Compound & Symmetry & Case & Theory & Result \\
\hline
Ti6Ir7Al16 & Fm-3m & Zn substituting for Al (13-fold site), 1 in 16 & DFT (PBEsol) & substitution energy 1.04 eV \\
orthorhombic CaRhZn & #62 & (110) slab, t$_{film}$ = 11.1 Å & r2SCAN+rVV10 & density of states within about 0.2 eV of the Fermi level 0.429 states/eV per atom \\
monoclinic lanthanum scandate (LaScO$_3$) & #11 & (001) slab, t$_{film}$ = 6.4 Å & r2SCAN+rVV10 & electron affinity 1.67 eV \\
cubic AcHO & #216 & (110) slab, t$_{film}$ = 8.3 Å & HSE06 hybrid DFT & electron affinity 0.81 eV \\